Calculated properties

formula & case & functional & result \\
\hline
gaseous TiH3Cl⁺ & doublet, rearranged, cation of: chlorotrihydridotitanium & ωB97X-D3(BJ) & closest Ti-H distance 1.656 angstrom; distance between Ti and Cl 2.117 angstrom \\
gaseous TiH3(SH)⁺ & doublet, rearranged, cation of: trihydrido(sulfanyl)titanium & ωB97X-D3(BJ) & closest Ti-H distance 1.663 angstrom; distance between Ti and S 2.210 angstrom \\